Computed values

compound; system; method; remark; Al 2p3/2 XPS binding energy referred to the vacuum level of the surface before adsorption and calibrated to a single measured peak [eV]
bare α-Al2O3(0001); "surface Al atom (bonded to 3 O, and to N of the adsorbate; 0.3 Å above the adsorbate-free surface's top heavy atom; one of 3 alike) beside intact adsorbed Hf(NEtMe)4, coverage 0.73 per nm²"; r2SCAN ΔSCF on r2SCAN+rVV10 geometries; "its lab check passed, but had no case like this; its calibration, in a metal, may not carry over"; 77.99